formula & symmetry & system & method & result \\
\hline
PtZn2 & Fm-3m, No. 225 & - & PET-MAD-S 1.6 (machine-learned potential) & compression modulus 112 GPa \\
PbSrTi2O6 & Amm2, No. 38 & same cell size and shape as BaSrTi2O6 & SevenNet-l3i5 (machine-learned potential) & softest optical mode frequency at q = 0 (negative if unstable) 24.10 cm-1 \\